Task: estimate the r2SCAN result for the point defect V_O⁰ (3-fold site) in orthorhombic BaCu2O3 in Cmmm (cell size N_atoms = 36).
Answer: density of electronic states g(E) within roughly 0.4 eV on either side of the Fermi level 0.265 states/eV per atom

Task: estimate the HISS result for the (010) surface of orthorhombic Al6Cu5Rh in Cmmm (6.3 Å thick film) (remark: doubtful: it includes the strain energy of another functional's geometry).
Answer: surface energy per unit area 1.2 J/m²

Q: What does r2SCAN+rVV10 give for the (110) surface of orthorhombic NZr4 in Cmce (11.1 Å thick film)?
A: The density of electronic states g(E) within roughly 0.2 eV on either side of the Fermi level is 0.886 states/eV per atom.

Q: What does r2SCAN give for the point defect B_i⁰ in monoclinic Ag7Cu2 in C2/m (36-atom cell, Cu-rich growth conditions)?
A: The formation enthalpy is 1.6 eV.

Q: What does r2SCAN+SOC give for monoclinic Mo2ReSSe5 in Cm (remark: doubtful: it includes the strain energy of another functional's geometry)?
A: The formation energy per atom is -0.6 eV atom⁻¹.

Q: What does PBEsol give for SnGe4Si in Cm?
A: The lattice parameter along the a axis is 13.54 Å, the length of lattice vector b is 4.096 Å and the cell parameter along the c axis is 11.56 Å.

Task: estimate the HSE06 result for tetragonal CoNbRu5Ta in P4/mmm.
Answer: density of electronic states g(E) within roughly 0.4 eV on either side of the Fermi level 0.821 states/eV per atom

Q: What does r2SCAN give for GeSi4C4Sn in I-4?
A: The lattice parameter along the a axis is 7.429 Å and the cell parameter along the c axis is 4.756 Å.

Q: What does r2SCAN give for the point defect Hg_Al in α-AgAlO2 (on 1 of 7 sublattice sites)?
A: The substitution energy E_sub is 9.8 eV.

Task: estimate the LDA result for monoclinic Cd2Hg3SeTe4 in C2 (remark: doubtful: it includes the strain energy of another functional's geometry).
Answer: excess enthalpy over a mechanical mixture of I-4 Cd5SeTe4 and I-4 Hg5SeTe4 0.555 meV/atom

Q: What does PBEsol+D3(BJ) give for the (10-11) surface of trigonal Br6Ca2Pb in P-31m (9.0 Å thick film)?
A: The E_vac − E_CBM is 3.5 eV.

Task: estimate the r2SCAN result for the (001) surface of orthorhombic MnMo5Nb6 in Immm (13.4 Å thick film).
Answer: density of electronic states g(E) within roughly 0.2 eV on either side of the Fermi level 0.811 states/eV per atom

Task: estimate the r2SCAN result for a neutral O vacancy (2-fold site) in K2BaMnV2O8 in P-3m1 (28-atom cell).
Answer: net magnetic moment of the simulation cell (spin only) 10 μB and highest spin moment of any atom 4.304 μB

Task: estimate the r2SCAN result for the (101) surface of tetragonal Au2CuSc3 in P4/mmm (9.4 Å thick film).
Answer: work function 3.6 eV

Q: What does MS-B86bl give for B substituting for C (site 2 of 2) in Ti4AgC3 in P63/mmc (16.7% B)?
A: The density of electronic states g(E) within roughly 0.4 eV on either side of the Fermi level is 0.506 states/eV per atom.

Task: estimate the r2SCAN result for orthorhombic GeNaSi5 in Cmc21.
Answer: density of electronic states g(E) within roughly 0.4 eV on either side of the Fermi level 0.236 states/eV per atom, frequency of the highest optical mode at Γ in the computed cell 455.1 cm^-1 and excess enthalpy over a mechanical mixture of Cmcm NaSi6 and Cmcm NaGe6 7.617 meV/atom